{"compound": "rock-salt ScAs", "space_group": "Fm-3m", "method": "DFT-r2SCAN", "lowest principal value of ρe-ph at 300 K from r2SCAN with any correction for spin-orbit interaction [uOhm cm]": 18.31, "phonon-limited mass resistivity at 300 K [μΩ cm g/cm³]": 88.7}